Simulation summary

Crystal  Symmetry  Method  Quadrupole coupling size (Bi) [MHz]  Highest NQR line (Bi) [MHz]
trigonal intermetallic SrCaAg2Bi2  P-3m1  r2SCAN+rVV10  268  44.7